Calculated properties

Q: What does HSE06+BSE give for PbB$_{2}$SnO$_{6}$ [R$\bar{3}$, #148] (uniaxially strained by +1% along [0001])?
A: The binding energy E$_{b}$ of the lowest-energy direct exciton is 0.659 eV, the optical gap (lowest bright exciton) is 4.852 eV and the refractive index n at 589 nm with electron-hole interaction is 2.073.